First-principles data

According to GGA-PBEsol, Pd$_5$Sc$_4$Y(110) surface (space group P4/mmm, no. 123) (7.0 Å film) has a DOS near E$_F$ (about ±0.2 eV) of 0.655 states/eV per atom.
According to r²SCAN, PtLa$_6$Se$_5$(010) surface (space group C2/m, no. 12) (12.8 Å film) has a DOS near E$_F$ (about ±0.2 eV) of 0.647 states/eV per atom.
At the DFT-LDA level, AlHf$_8$ (space group I4/mmm, no. 139) shows a DOS near E$_F$ (about ±0.2 eV) of 0.957 states/eV per atom.
At the r²SCAN level, the (010) surface of FeCo6Ga3 (space group P21/m) (8.0 Å film) shows a DOS near E$_F$ (about ±0.2 eV) of 0.531 states/eV per atom, a spin polarization P close to the Fermi level of -31.11 % and a highest spin magnetic moment among all atomic sites of 3.138 Bohr magnetons.
According to GGA-PBEsol, a (10$\bar{1}$0) thin film of AlFe$_3$ (about 9 Å thick ({10-10} on the underlying hexagonal axes), with Ru for the outermost Fe) has a DOS near E$_F$ (about ±0.2 eV) of 0.904 states/eV per atom, a spin polarization P close to the Fermi level of 6.19 % and a highest spin magnetic moment among all atomic sites of 2.037 Bohr magnetons.
According to r²SCAN, CoFe$_3$Mn(010) surface (space group Cm, no. 8) (7.9 Å film) has a DOS near E$_F$ (about ±0.2 eV) of 0.716 states/eV per atom, a spin polarization P close to the Fermi level of -60.50 % and a highest spin magnetic moment among all atomic sites of 3.901 Bohr magnetons.
According to GGA-PBEsol, Au$_3$Ni (space group P4/mmm, no. 123) has a DOS near E$_F$ (about ±0.2 eV) of 0.553 states/eV per atom and an average v$_F$ of 5.296 10⁵ m/s.
At the GGA-PBEsol level, the (100) surface of FeCo4Ni8 (space group C2/m) (11.6 Å film) shows a DOS near E$_F$ (about ±0.2 eV) of 1.190 states/eV per atom, a spin polarization P close to the Fermi level of -75.81 % and a highest spin magnetic moment among all atomic sites of 2.658 Bohr magnetons.
At the rev-vdW-DF2 level, BiPd$_4$Pt$_4$(100) surface (space group I4/mmm, no. 139) (4.2 Å film) shows a DOS near E$_F$ (about ±0.2 eV) of 1.814 states/eV per atom.
According to r²SCAN+SOC, VNb$_2$ZrN$_4$(100) surface (space group Imm2, no. 44) (4.5 Å film) has a DOS near E$_F$ (about ±0.2 eV) of 0.736 states/eV per atom.
According to r²SCAN+SOC, AlPdPtMg(110) surface (space group F$\bar{4}$3m, no. 216) (8.7 Å film) has a DOS near E$_F$ (about ±0.2 eV) of 0.351 states/eV per atom.
At the GGA-PBEsol level, the (110) surface of TiWB2 (space group Amm2) (6.6 Å film) shows a DOS near E$_F$ (about ±0.2 eV) of 0.437 states/eV per atom.